r2SCAN on HSE06 geometries predicts that Ni on a lattice site in diamond cubic silicon (charge -2, spin 1, about C3v symmetry, nucleus: Ni with 4 Si at 2.25 to 2.26 Å, part of the defect and with the most spin) has an atomic spin population (Voronoi partitioning) of 0.850 electrons.
r2SCAN on HSE06 geometries gives Cl at the C position in 4H-silicon carbide [P6₃mc, no. 186] (4H polytype, charge 0, spin 1/2, on the hexagonal site of C, about Cs symmetry, nucleus: Si with 3 C at 1.83 Å, 1 Cl at 2.51 Å and 3 Si at 2.63 to 2.64 Å, with the most spin) an atomic spin population (Voronoi partitioning) of 0.333 electrons.